Simulation summary

Task: estimate the DD-r2SCAN result for a pair made of a silicon vacancy defect and oxygen on the carbon site in 4H-silicon carbide (on the hexagonal site of C and the quasi-cubic site of Si, net spin 1 μB at charge +1 and 2 μB at charge 0) (remark: may be a broken-symmetry spin state).
Answer: mass-weighted displacement ΔQ between the charge states (+1/0) 0.71 amu^½ Å and largest displacement of an atom between the charge states (+1/0) 0.08 Å

Q: What does HSE06 give for an As vacancy near the interface of Al2O3 on cation-terminated In0.5Ga0.5As(001) (1.9 Å into the In0.5Ga0.5As from interface 2, the lower cation-terminated (001) face of In0.5Ga0.5As against Al2O3, at a site bonded to 2 Ga + 2 In) (remark: one site in one model; includes a wider rearrangement of the stack; the defect moves or rebonds away from this site; this method missed its lab check; includes rebonding)?
A: The mass-weighted displacement ΔQ between the charge states (+3/+1) is 20.1 amu^½ Å.

Q: What does DD-r2SCAN give for a substitutional copper impurity in diamond (carbon) (net spin 2 μB at charge -1 and 1 μB at charge -2)?
A: The mass-weighted displacement ΔQ between the charge states (-1/-2) is 0.75 amu^½ Å and the largest displacement of an atom between the charge states (-1/-2) is 0.07 Å.

Task: estimate the HSE06 result for rhodium on the gallium site in IGZO (InGaZnO₄) [P2/m] (with its cations ordered, net spin 0 μB at charge +2 and 1 μB at charge +1).
Answer: mass-weighted displacement ΔQ between the charge states (+2/+1) 2.58 amu^½ Å and largest displacement of an atom between the charge states (+2/+1) 0.17 Å

Q: What does r²SCAN give for Ir on Si's site in alpha-quartz SiO2 [P3221] (net spin 1 μB at charge +2 and 0 μB at charge +1) (remark: one charge would lose its carrier to a band)?
A: The mass-weighted displacement ΔQ between the charge states (+2/+1) is 3.47 amu^½ Å and the largest displacement of an atom between the charge states (+2/+1) is 0.31 Å.

Q: What does HSE06 give for a pair made of a gallium vacancy defect and fluorine on the nitrogen site in gallium nitride (GaN) (net spin 1 μB at charge +2 and 2 μB at charge +1) (remark: the spin is unsure; may be a broken-symmetry spin state)?
A: The mass-weighted displacement ΔQ between the charge states (+2/+1) is 1.92 amu^½ Å and the largest displacement of an atom between the charge states (+2/+1) is 0.20 Å.

Q: What does HSE06 give for a tungsten interstitial defect in silicon (Si) (net spin 1 μB at charge +1 and 0 μB at charge 0)?
A: The mass-weighted displacement ΔQ between the charge states (+1/0) is 1.10 amu^½ Å and the largest displacement of an atom between the charge states (+1/0) is 0.07 Å.

Q: What does HSE06 give for oxygen interstitial near the heterointerface of an amorphous HfO₂ film on amorphous In₃GaZn₂O₈ (5.9 Å into the amorphous HfO2 from interface 1, bonded to 2 Hf + 1 O at charge +2, bonded to 3 Hf at charge -2) (remark: one site in one model; a metastable level; the glass itself may hold the carrier; this method missed its lab check; includes rebonding)?
A: The mass-weighted displacement ΔQ between the charge states (0/-1) is 5.1 amu^½ Å.

Q: What does HSE06 give for a pair made of a germanium vacancy defect and boron on the silicon site in zinc-blende SiGe [F-43m] (an ordered alloy, net spin 1 μB at charge 0 and 0 μB at charge -1) (remark: the same atoms are lower as another defect; the spin is unsure)?
A: The mass-weighted displacement ΔQ between the charge states (0/-1) is 5.41 amu^½ Å and the largest displacement of an atom between the charge states (0/-1) is 0.51 Å.

Q: What does HSE06 give for an O vacancy near the interface of a SiO₂ layer on the polar faces of GaN (4.4 Å into the amorphous SiO2 from interface 1, the Ga face, (0001), of GaN against SiO2, at a site bonded to 2 Si) (remark: one site in one model; one charge is only metastable; the defect moves or rebonds away from this site; not converged with the cell's size; this method missed its lab check; includes rebonding)?
A: The mass-weighted displacement ΔQ between the charge states (+2/0) is 16.7 amu^½ Å.

Q: What does DD-r2SCAN give for technetium on the gallium site in monoclinic gallium oxide (on the Ga site with 6 O neighbours at a mean 2.00 Å, net spin 1 μB at charge +3 and 2 μB at charge +2, in a metastable form at charge +3)?
A: The mass-weighted displacement ΔQ between the charge states (+3/+2) is 2.54 amu^½ Å and the largest displacement of an atom between the charge states (+3/+2) is 0.14 Å.

Q: What does DD-r2SCAN give for a carbon interstitial defect in monoclinic hafnium oxide [P2₁/c] (net spin 1 μB at charge +1 and 0 μB at charge 0)?
A: The mass-weighted displacement ΔQ between the charge states (+1/0) is 2.62 amu^½ Å and the largest displacement of an atom between the charge states (+1/0) is 0.27 Å.

Task: estimate the HISS result for a carbon interstitial defect in β-silicon nitride (net spin 2 μB at charge 0 and 1 μB at charge -1).
Answer: mass-weighted displacement ΔQ between the charge states (0/-1) 2.88 amu^½ Å and largest displacement of an atom between the charge states (0/-1) 0.37 Å

Task: estimate the r²SCAN result for an oxygen vacancy defect in sinoite (disilicon dinitride oxide) (net spin 1 μB at charge +1 and 0 μB at charge 0) (remark: one charge is never the lowest (negative U)).
Answer: mass-weighted displacement ΔQ between the charge states (+1/0) 2.82 amu^½ Å and largest displacement of an atom between the charge states (+1/0) 0.32 Å

Task: estimate the HSE06 result for near-interface H interstitial in the m-HfO₂(001)/a-SiO₂ stack (6.3 Å into the amorphous SiO2 from interface 1, bonded to 1 O at charge +1, bonded to 1 Si at charge -1) (remark: one site in one model; its depth differs with its charge; this method missed its lab check; includes rebonding).
Answer: mass-weighted displacement ΔQ between the charge states (+1/-1) 9.6 amu^½ Å

Task: estimate the DD-r2SCAN result for iridium on the gallium site in CuAu-type InGaAs₂ (net spin 1 μB at charge +1 and 2 μB at charge 0) (remark: the spin is unsure).
Answer: mass-weighted displacement ΔQ between the charge states (+1/0) 2.72 amu^½ Å and largest displacement of an atom between the charge states (+1/0) 0.11 Å